Simulation summary

Au4CuInSn6 (P1), neutral Sn vacancy (next to 3 Au and 1 Cu), 24-atom cell, from the pure elements | DFT-r2SCAN (remark: doubtful) | E_f: 0.25 eV
scandium monoselenide (P63/mmc), (11-20)-oriented surface, 7.5 Å thick | vdW-DF-cx | density of states N(E) averaged over approximately E_F ± 0.4 eV: 0.856 states/eV per atom
aluminum niobate (C2/c), neutral hydrogen interstitial (H_{i}), 24-atom host supercell | PBEsol+DMFT | maximum long-time d-shell magnetic moment in the paramagnetic phase: 0.910 Bohr magnetons | max. instantaneous d moment: 1.525 Bohr magnetons
Ti6Rh7Al16 (Fm-3m), neutral Rh-on-Ti antisite, 29-atom cell | DFT-PBEsol | density of states N(E) averaged over approximately E_F ± 0.4 eV: 0.498 states/eV per atom